AlAs (F-43m), B on Al's site at the As core of the perfect 60° dislocation, Burgers vector 1/2⟨110⟩, line along ⟨110⟩, glide plane (111), core structure: glide set, with a 5/7 ring and a single period, one defect per 16.1 Å of line | r2SCAN | distance from B to its nearest atom (in the bulk, charge 0) 2.17 Å | Löwdin charge of B (in the bulk, charge 0) -0.33 e | relaxation volume (in the bulk, charge 0) -20.9 Å³